Simulation summary

[TASK on r2SCAN+rVV10 geometries] MFM capacitor at V = 0 (film: Pca21 ZrO2 (001), both electrodes: TiN (111) with Ti termination), 8 cation planes thick, rock-salt TiN strained to fit the film, abrupt single-domain model, polarization counted from cubic fluorite, with 1/2 F added for each outermost cation at its top interface, at the bottom electrode (remark: the same calculation in r2SCAN+rVV10 missed its lab check; a band edge is near the Fermi level in r2SCAN+rVV10, so carriers may spill into the film; electrons in the film probably pin an interface's barrier; includes any change in the interface's bonding): change in electron Schottky barrier height on polarization reversal (P away from minus toward the electrode) = 0.89 eV
[HISS] O vacancy with added N near the amorphous Al2O3/amorphous InGa3Zn2O8 interface, 1.1 Å from interface 1 on the amorphous InGa3Zn2O8 side (remark: one site in one model; the passivant doesn't stay bonded at the defect; includes a wider rearrangement of the stack; an unsure charge correction; its depth differs with its charge; the same calculation in HSE06 missed its lab check): thermodynamic transition level ε(+5/+4) relative to the valence band maximum of amorphous InGa3Zn2O8 = 1.73 eV
[DFT-r2SCAN] sphalerite ZnSe, Se vacancy complexed with In on the Zn site (V_Se–In_Zn), charge state -1: net Bader charge of one zinc atom located 2.8 Å from the centre of the defect = 0.64 e, net Bader charge of one selenium atom located 2.9 Å from the centre of the defect = -0.82 e, Zn Bader charge (mean of 2 atoms, 2.9 Å from defect centre) = 0.46 e, Se Bader charge (mean of 2 atoms, 3.0 Å from defect centre) = -0.83 e, Se Bader charge (mean of 2 atoms, 4.0 Å from defect centre) = -0.81 e, Zn Bader charge (mean of 2 atoms, 4.1 Å from defect centre) = 0.79 e
[r2SCAN on r2SCAN+rVV10 geometries] bare Rh(111), surface Rh atom (bonded to 9 Rh, and to Al of the adsorbate; level with the adsorbate-free surface's top heavy atom; one of 3 alike) beside the adsorbed product of the step AlMe2* → AlMe* + Me* (earlier: AlMe3 monomer dissociates at its bond to Me), coverage 1.01 per nm² (remark: the product may have lower forms): Rh Bader charge (ground state) = -0.46 e, Bader charge on Rh in the core-hole state, including the charge of the hole = -0.49 e, difference between the highest and lowest initial-state Rh 3d5/2 shifts of like atoms = 0.07 eV
[PBEsol on r2SCAN+rVV10 geometries] isolated slab with 6 metal-atom layers built from bulk ferroelectric Pca21 ZrO2 in the (111) orientation, polar axis along c, 1×2 supercell (92 Å²) with 2 OH⁻ adsorbed on the positive surface and 2 H⁺ on the negative surface, 2 La substituting for Zr and 1 oxygen vacancy, dopants in the outermost cation layer of the negative polar surface (remark: not checked against measurements; includes a lasting rearrangement of the host): energy of solution of lanthanum from hexagonal La2O3, forming monoclinic ZrO2 = -0.991 eV per La
[DD-r2SCAN] fluorite CaF2, La on the Ca site (La_Ca), spin magnetic moments of 1 and 0 μB in charge states 0 and -1, respectively, metastable in charge state 0 (remark: such values missed their lab check): Eem^vert (e⁻ capture, initial q = 0) = 0.61 eV, vertical optical ionization energy, electron to the conduction band, initial charge state -1 = 3.23 eV, vertical emission energy for recombination of a valence band hole with the defect in charge state -1 = 9.53 eV, vertical excitation energy from the VBM to the defect level, initial charge state 0 = 12.15 eV
[DFT-HSE06] interface-adjacent H interstitial in the Si3N4/GaN(1-100) heterostructure, depth 2.2 Å in GaN from interface 2, N-bonded (1) at charge +1, Ga-bonded (3) at charge -1 (remark: one site in one model; its rebonding leaves an atom further out short of a bond; this method missed its lab check): ε(+1/-1) − E_VBM, GaN = 3.00 eV, trap level (+1/-1) below EC of GaN = 0.21 eV, thermodynamic transition level ε(+1/-1) relative to the valence band maximum of amorphous Si3N4 = 2.00 eV, CTL (+1/-1) depth below the a-Si3N4 CBM = 2.44 eV
[DFT-HSE06] V_As–F complex near the pseudomorphic In0.5Ga0.5As/InP(001) interface, in the In0.5Ga0.5As, 0.8 Å away from interface 1 (remark: one site in one model): net spin moment of the cell at charge +2 = 0.00 μB, shortest bond length of the F atom, to In, charge state +2 = 2.226 angstrom, atomic charge of F in the intrinsic atomic orbital basis, charge state +2 = -0.56 e
[DFT-HSE06] InGaZnO4 (space group P2/m), Tc on Ga's site, Ga and Zn ordered in rows, charge +1, spin 3/2, about Cs symmetry, nucleus: Ga with 5 O at 1.86 to 2.21 Å, 3.41 Å from the atom with the most spin, mean of 2 alike (remark: the isotropic part lacks core polarization): ⁶⁹Ga isotropic hyperfine coupling = 41.0 MHz, anisotropic part (A∥ − a_iso)/2 of the ⁶⁹Ga hyperfine interaction = 1.80 MHz
[BEEF-vdW on rescaled rev-vdW-DF2 geometries] substitutional Ta at a lattice site 1.9 Å below the ferromagnetic Co(0001) surface (remark: the same calculation in rev-vdW-DF2 missed its lab check on pure metals): energy to replace one cobalt atom with tantalum, using solid tantalum and ferromagnetic solid cobalt as reservoirs = 0.08 eV, energy of the impurity at this site relative to the same kind of site 4.0 Å deep (negative means more stable here) = -0.07 eV
[DFT-HSE06] wurtzite ZnO (space group P63mc), Li on Zn's site next to Na on Zn's site, charge -1, spin 1/2, about C1 symmetry, nucleus: O with 2 Zn at 1.99 to 2.01 Å, 1 Li at 2.04 Å and 1 Na at 2.28 Å, with the most spin: oxygen-17 hyperfine interaction tensor eigenvalue closest to zero = 75.3 MHz, oxygen-17 hyperfine interaction tensor eigenvalue with the middle absolute value = 77.2 MHz, ¹⁷O HFC principal value Aii (greatest in magnitude) = -298 MHz, core-polarization contribution to the ¹⁷O isotropic hyperfine coupling constant = 107 MHz
[DFT-HSE06] Si_Hf + H near the interface of amorphous HfO2 on amorphous InGaZnO4, 2.6 Å from interface 1 on the amorphous HfO2 side (remark: one site in one model; its depth differs with its charge): net spin moment of the cell at charge +1 = 0.00 μB
[HSE06//r2SCAN+rVV10] Br-covered InP(110) at a coverage of 1.4 Br atoms/nm², starting from the clean surface, reaction HBr(g) → Br(surface) + 1/2 H2(g), 1.47 nm² surface cell (remark: r2SCAN+rVV10 missed its lab check on metals): mean reaction energy between zero coverage and this coverage = -0.70 eV
[r2SCAN+rVV10] SiH2Cl2/SrO-terminated tetragonal SrTiO3(001) (clean), associative (non-dissociative) adsorption at 0.83 nm⁻² (remark: not checked against measurements; the real surface's reconstruction is left out; a bond of the surface opens): Ead (negative values indicate attraction to the surface) = -3.06 eV
[optB88-vdW//rev-vdW-DF2] CH3CH2OH* → CH3CH2O* + H* on Mo(110) precovered with 1.8 CH2CHCHCH2/nm², surface cell area 1.12 nm² (remark: the same calculation in rev-vdW-DF2 missed its lab check on clean surfaces' barriers; the layer has a lower arrangement that the search missed; any barrier to entering the layer is left out): transition-state energy relative to the gas-phase reactant = -0.60 eV
[PBEsol on HSE06 geometries] monoclinic ZrO2, O vacancy complexed with Nb on the Zr site (V_O–Nb_Zr), charge +2, spin 1/2, on the O site with 3 Zr at a mean 2.09 Å, about C1 symmetry, nucleus: O with 3 Zr at 2.07 to 2.11 Å, 3.64 Å from the atom with the most spin: isotropic ¹⁷O hyperfine constant A_iso = -5.11 MHz, A_dip(¹⁷O) (A∥ = A_iso + 2A_dip) = -1.32 MHz, ¹⁷O quadrupole coupling constant = -1.03 MHz, Voronoi spin population of the atom = 0.021 electrons
[r2SCAN+rVV10] bare W(110), C atom (in C8H10O2Ru; bonded to O and Ru, and to 3 W of the surface; one of 2 alike) of the adsorbed product of the step Ru(dmbd)(CO)3 → Ru(dmbd)(CO)2* + CO* (dmbd = 2,3-dimethylbutadiene), coverage 0.88 per nm² (remark: the product may have lower forms): d_C-O = 1.38 angstrom, d_C-Ru = 2.11 angstrom, minimum C–W bond distance to the substrate = 2.07 angstrom, longest C–W bond length to the surface = 2.33 angstrom, height above the topmost non-hydrogen atom of the adsorbate-free surface = 1.4 angstrom
[r2SCAN ΔSCF on r2SCAN+rVV10 geometries] aminated monoclinic HfO2(001) (bridging NH2: 3.8 nm⁻², bridging OH: 3.8 nm⁻²), surface Hf atom (bonded to 5 O and N, and to S of the adsorbate; 1.3 Å below the adsorbate-free surface's top heavy atom) beside intact adsorbed H2S, 0.95 nm⁻² coverage (remark: its lab check passed, but had no case like this; the surface is metastable, as it has a lower form; its calibration, in a metal, may not carry over; less sure for a transition metal in a compound): BE(Hf 4f7/2) relative to E_vac of the surface prior to adsorption (single-line experimental calibration) = 20.61 eV
[DFT-HSE06] C (space group Fd-3m), Be on C's site next to Ge on C's site, in its lowest form at each charge: relaxation volume in charge state 0 = 10.9 Å3, slope of the defect formation energy versus biaxial strain in the (001) plane (tensile positive) for charge state 0 = -565 meV/%, strain derivative of the defect formation energy for uniaxial stress along [110] (tensile strain positive), charge state 0, minimum over defect orientations = -403 meV/%, dE_f/dε for uniaxial stress ∥ [110] (ε > 0 in tension, q = 0, max. over orientations) = -156 meV/%
[binary-encounter-Bethe (BEB) theory on G0W0 levels//ωB97X-D3(BJ)] gaseous VOF2, name: difluorooxovanadium (remark: not checked against measurements): electron-impact total ionization cross section (TICS) at 12 eV = 0.0241 Å², electron-impact total ionization cross section (TICS) at 15 eV = 0.207 Å², electron-impact total ionization cross section (TICS) at 20 eV = 1.43 Å², electron-impact total ionization cross section (TICS) at 30 eV = 3.53 Å², electron-impact total ionization cross section (TICS) at 50 eV = 5.71 Å², electron-impact total ionization cross section (TICS) at 70 eV = 6.65 Å²
[HSE06-D3(BJ)//r2SCAN+rVV10] Si0.5Ge0.5(100)-(2×1), with one Cl on each dimer atom, etch step Cl(g) → Cl (on its neighbour Si), with none of the surface's bonds parted (the first reaction of Cl• near the Si-Si back bond of (*Ge)(*GeCl)(*Si)SiCl), 1.22 nm² cell (remark: this method missed its lab check on barriers; another bond may react more easily; its electronic state is in doubt; one random arrangement of the alloy; semilocal DFT tends to lower or remove radicals' barriers; the etchant has already bound at the start; the saddle covers only part of the step; the saddle may be that of another motion): barrier height for the reverse reaction = 0.04 eV
[DFT-r2SCAN] amorphous ternary oxide containing indium and gallium in a mole ratio of 2 to 1, O atom (bonded to 1 In and 2 Ga; 2.86 Å from the defect) at an O vacancy holding one H (charge +1; as H on metal; the missing O was bonded to 2 In and 1 Ga; nearest metals Ga at 1.9 Å, In at 2.1 Å, In at 2.7 Å, In at 3.3 Å and In at 3.5 Å) (remark: such values missed their lab check; a learned potential made the glass): ¹⁷O quadrupolar coupling constant C_Q = 5.03 MHz, quadrupole asymmetry parameter η = 0.46
[BEEF-vdW on rev-vdW-DF2 geometries] bare Cu(100), ordered monolayer of the alcohol C8H18O (R-OH → RO* + ½ H2, R = octyl), 5.26 molecules per nm², 2 per cell (remark: this kind of calculation missed its lab check; such changes were mostly too negative): work function difference (coated minus uncoated) = -1.14 eV
[r2SCAN-D4/SMD//B3LYP-D4] etch reaction in which HF in water breaks the Zn-O bond of Zn(OH)(H2O)2-OGa(OH)2(H2O) (a cluster mimicking IGZO, ITO or another oxide of In, Ga, Zn or Sn), 1 M etchant, 3 more waters treated explicitly, bond from the metal to the incoming group forms first (remark: this method missed its lab check; the change with temperature is unreliable; the metal has fewer neighbors than in many solids, so may react far more easily than its film; the metal may hold too few waters; ωB97M-V's barriers on metals are below measured ones; forms with a further bridge, which can be much lower, were left out): log₁₀(k_TST/s⁻¹) per bond (80 °C, [etchant] = 1 M) = 8.1